Si dangling bond back-bonded to three Si atoms near the Si<sub>2</sub>N<sub>2</sub>O/Si(001) interface, 1.0 Å into the Si from interface 2, total charge +1, reaction: Si-H + H in a bond of the channel → bare Si + H2 | r2SCAN meta-GGA (remark: one path at one site in one model; the H2 is bound to the site; the same calculation in HSE06 missed its lab check) | energy of the transition state relative to the neutral dangling bond alone, H2 in the gas and a hole at the valence edge of Si: 0.74 eV | energy of the final state relative to the neutral dangling bond alone, H2 in the gas and a hole at the valence edge of Si: 0.49 eV
a Si dangling bond (backed by two Si and one O) near the interface of HfO2/SiO2 on Si(001), 0.5 Å into the Si from interface 4, the lower (001) face of Si against SiO2, total charge +1, reaction: Si-H + H on an anion → bare Si + H2 | HISS (remark: one path at one site in one model; the same calculation in HSE06 missed its lab check) | energy of the transition state relative to the neutral dangling bond alone, H2 in the gas and a hole at the valence edge of Si: 0.17 eV | energy of the final state relative to the neutral dangling bond alone, H2 in the gas and a hole at the valence edge of Si: -0.52 eV